Calculated properties

| Compound | Symmetry | System | Functional | Remark | Result | expt. |
|---|---|---|---|---|---|---|
| Mg2AsN3 | Cmc21 | (010) surface, ending in N over Mg2As | r²SCAN | - | N surface-atom displacement along the outward normal, referenced to the slab center -0.07 Å | - |
| orthorhombic TiBi2O5(110) surface | Cmc21 | top layer Bi, then O, from the bulk band edges | r²SCAN | - | electron affinity 2.63 eV | - |
| cubic magnesium arsenide (Mg3As2) | Ia-3 | interstitial As | HSE | further charges may be stable | transition level ε(0/-) measured from the VBM 0.94 eV; transition level ε(0/-) measured down from the CBM 1.11 eV | - |
| cassiterite (tin dioxide) | - | Pt-on-Sn substitution | r2SCAN with HSE06 band edges | - | transition level ε(2+/+) measured from the VBM 0.27 eV; transition level ε(2+/+) measured down from the CBM 2.57 eV; transition level ε(+/0) measured from the VBM 1.22 eV; transition level ε(+/0) measured down from the CBM 1.62 eV | - |
| rhombohedral platinum disulfide (PtS2) | R-3m | S vacancy | r2SCAN+rVV10 with HSE06 band edges | - | PL FWHM (300 K, hole capture, initial charge -1) 0.25 eV | - |
| tolovkite (IrSbS) | P213 | (100) surface, ending in SbS over Ir, from the bulk band edges | HSE | - | electron affinity 3.66 eV | - |
| monoclinic MnMg2Te3(010) surface | Cc | top layer MgMnTe2, then Mg2Te2 | r2SCAN+rVV10 | - | Te surface-atom displacement along the outward normal, referenced to the slab center 0.19 Å; Mg surface-atom displacement along the outward normal, referenced to the slab center -0.50 Å; Mn surface-atom displacement along the outward normal, referenced to the slab center -0.55 Å | - |
| tetragonal MgAg2SiTe4 | I-42m | Te vacancy | HSE | further charges may be stable | transition level ε(2+/+) measured from the VBM 0.23 eV; transition level ε(2+/+) measured down from the CBM 1.19 eV; transition level ε(+/0) measured from the VBM 0.46 eV; transition level ε(+/0) measured down from the CBM 0.96 eV | - |
| cubic zinc telluride | - | Li-on-Zn substitution | HSE | - | transition level ε(0/-) measured from the VBM 0.07 eV; transition level ε(0/-) measured down from the CBM 2.24 eV | ZnTe (F-43m): defect level above the valence band 0.06 eV (for Li, acceptor, Zn site, ionization energy) |
| 3C-silicon carbide | F-43m | N-on-C substitution | DD-RSH-CAM | further charges may be stable | transition level ε(+/0) measured down from the CBM 0.04 eV | SiC (3C, F-43m): defect level below the conduction band 54 meV (for N, donor, neutral) |
| zircon-type hafnium silicate | - | Si-on-Hf antisite next to a Si-on-Hf antisite | HSE | - | metastable transition level ε(0/-) measured from the VBM 4.12 eV; metastable transition level ε(0/-) measured down from the CBM 3.12 eV; metastable transition level ε(-/2-) measured from the VBM 3.97 eV; metastable transition level ε(-/2-) measured down from the CBM 3.28 eV | - |
| cubic ordered In0.875Al0.125P(110) surface | F-43m | top layer P, then In4P2, from the bulk band edges | HSE | - | electron affinity 3.93 eV | - |